Computed values

formula & symmetry & case & theory & remark & result \\
\hline
hexagonal ZnSe (zinc monoselenide) & P63mc & -1.6% uniaxial strain parallel to [11-20] & Stillinger-Weber (force field) & - & energy relative to the unstrained cell 1.292 meV/atom; uniaxial stress, positive in tension -1.131 GPa \\
VNi7 & Fm-3m & +3% biaxial strain in the (001) plane, other dimensions held & MEAM (force field) & - & energy relative to the unstrained cell 24.49 meV/atom; mean in-plane stress, positive in tension 10.66 GPa \\
orthorhombic Ge4SeTe3 & Pmc21 & +3% isotropic strain within the (001) plane & rev-vdW-DF2 & - & energy relative to the unstrained cell 14.55 meV/atom; mean in-plane stress, positive in tension 2.663 GPa \\
monoclinic Ag2Au2BaSe8Sn2Sr & P2 & -2% isotropic strain within the (001) plane & PET-MAD-S 1.6 (machine-learned potential) & - & energy relative to the unstrained cell 3.174 meV/atom; mean in-plane stress, positive in tension -0.888 GPa \\
Sr3RuFe2O9 & P-3m1 & +1% biaxial strain in the (11-20) plane & PET-OMat-S (machine-learned potential) & - & energy relative to the unstrained cell 1.907 meV/atom; mean in-plane stress, positive in tension 2.425 GPa \\
orthorhombic beryllium silicon nitride & - & -2.4% [010] uniaxial strain, lateral dimensions fixed & PET-OMAD-S (machine-learned potential) & - & energy relative to the unstrained cell 7.007 meV/atom; uniaxial stress, positive in tension -11.49 GPa \\
tetragonal Ag2O4Sc & I41/a & +2% isotropic strain within the (001) plane & DFT (PBEsol) & - & energy relative to the unstrained cell 6.886 meV/atom; mean in-plane stress, positive in tension 5.017 GPa \\
trigonal Al2C4Ti3W3 & P3m1 & +1.6% [0001] uniaxial strain, lateral dimensions fixed & MACE-MPA-0 (machine-learned potential) & - & energy relative to the unstrained cell 4.184 meV/atom; uniaxial stress, positive in tension 6.764 GPa \\
rhombohedral Ag3BiInSn & R3 & under +4.5% shear between [0001] and [1-100] & r2SCAN meta-GGA & doubtful: the cells may differ in a second way, such as a distortion that only some of them made, so their differences needn't come from the stated change & energy relative to the unstrained cell -0.537 meV/atom; shear stress 0.075 GPa \\
tetragonal AlAu2GaY & P4/nmm & -1.6% isotropic strain within the (001) plane & DFT (PBEsol) & doubtful & energy relative to the unstrained cell 2.201 meV/atom \\
In3GaS4 & Cm & -2% biaxial strain in the (100) plane & PET-OMat-S+D3(BJ) (machine-learned potential) & - & energy relative to the unstrained cell 6.265 meV/atom; mean in-plane stress, positive in tension -2.094 GPa \\
Cu4AlGa2BS8 & C2 & -0.5% biaxial strain in the (001) plane & MACE-MPA-0 (machine-learned potential) & - & energy relative to the unstrained cell 0.401 meV/atom; mean in-plane stress, positive in tension -0.725 GPa \\
tetragonal AgCu3Zn4 & P4/mmm & +0.75% uniaxial strain parallel to [001] & DFT (PBEsol) & doubtful: the k-mesh, or the interpolation on it, may be too coarse & energy relative to the unstrained cell 0.086 meV/atom; uniaxial stress, positive in tension 0.141 GPa \\
orthorhombic perovskite barium metatitanate & - & under +5.4% shear between [001] and [010] & SevenNet-l3i5 (machine-learned potential) & - & energy relative to the unstrained cell 2.016 meV/atom; shear stress 0.893 GPa \\
In2S3 & R-3c & -1% uniaxial strain along [11-20] & PET-OMAD-S (machine-learned potential) & - & energy relative to the unstrained cell 0.507 meV/atom; uniaxial stress, positive in tension -0.745 GPa \\
monoclinic AsCd2Sb3Sn2 & C2 & (100) biaxial strain, ε∥ = -2.25%, ε⊥ = 0 & DFT (PBEsol) & - & energy relative to the unstrained cell 11.35 meV/atom; mean in-plane stress, positive in tension -2.484 GPa \\